Calculated properties

crystal	symmetry	case	functional	remark	result	measured
Sc₄GeSe₃	Pm3̄m, No. 221	-	DFT-r2SCAN	-	calculated density 4.96 g/cm3; energy above the lowest-energy combination of other phases 10 meV/atom; cohesive energy of the solid 5.10 eV atom⁻¹; DOS at E_F 0.38 per eV per atom	-
La5ZnTe4	I4/m	-	r2SCAN+rVV10	-	B_0 57 GPa	-
BeAl₂SiN₄	I4̄2m, No. 121	-	at 0 K, r2SCAN+rVV10	-	largest clamped electro-optic coefficient 0.78 pm/V; maximum clamped electro-optic figure of merit n³r 6.9 pm/V; clamped n³r/ε in the optimal direction (ε parallel to the applied field) 0.80 pm/V	-
Hg2CdTe2S	Cmc21	-	DFT-r2SCAN	-	e-ph coupling parameter for 0.1 doped holes per atom using the r²SCAN functional 0.46; logarithmic average phonon frequency ω_log at 0.1 holes per atom in r2SCAN 4.7 meV; anisotropic T_c at a doping of 0.1 holes per atom (r2SCAN) 0.3 K; r2SCAN superconducting transition temperature at a doping of 0.1 holes per atom 0.3 K	-
MgGa₂SiN₄	I4̄2m, No. 121	-	Meep, on r2SCAN+rVV10 with the gap of HSE06	-	WGP ER (λ = 193 nm) 14.1 dB; transmittance of the wire-grid polariser at a wavelength of 193 nm 32 %	-
BeZnSi₂P₄	I4̄, No. 82	start: r²SCAN, carriers: holes	G₀W₀@r2SCAN	-	G₀W₀ quasiparticle hole mass in the direction of smallest mass 0.54 m0; hole mass m_h at the G_0W_0 level (max. over directions) 0.57 m0; assured G0W0 hole DOS effective mass 1.08 m0; G₀W₀ valence-band complexity factor 2.8; assured Fermi surface complexity factor for holes from G0W0 2.8	-
CsNO3	Pmmn	-	r2SCAN+rVV10	-	B_0 25 GPa	CsNO3 (P31): bulk modulus = 19.2 GPa
CsAgCl4	C2/c	-	rev-vdW-DF2	-	volume 29.9 Å^3/atom	-
Hf₃C₂O	C2/m, No. 12	-	r2SCAN+rVV10, for the best-conducting or the mean polarisation	above a zero of ε1 at 2.43 eV that is too damped to count	lowest plasmon energy ħω_p (highest-conductivity or averaged polarization) 19.65 eV	-
CuCdGaS₃(101)	C222₁, No. 20	-	r2SCAN+rVV10	-	surface energy σ 0.64 J/m2	-
MnCo2Al4	I4/mmm	(001) surface	DFT-r2SCAN	-	surface energy σ 1.47 J/m2	-
Ba2PrOsO6	C2/m	-	DFT-r2SCAN	-	formation energy per atom -2.64 eV atom⁻¹	-
TbCu4In	F-43m	-	DFT-r2SCAN	4f moments left out	magnetic moment per atom 0.00 Bohr magnetons per atom	-
ordered ZnSnSb₀.₅P₁.₅	C2, No. 5	-	DFT-r2SCAN	-	formation energy per atom -0.20 eV atom⁻¹	-
In₃Se₄(100)	Fd3̄m, No. 227	-	r2SCAN+rVV10	-	surface energy σ 0.35 J/m2	-
Ba₃HfNb₄O₁₅	P4bm, No. 100	-	r2SCANh	without LO-TO splitting	highest optical phonon frequency at Γ 896 cm-1	-